r2SCAN gives off-center substitutional F on the Ir site in iridium [Fm-3m] (108-site supercell) (remark: not checked against measurements) a site preference energy over interstitial F (positive when the interstitial is less stable, any replaced atom going to the bulk) of 2.32 eV.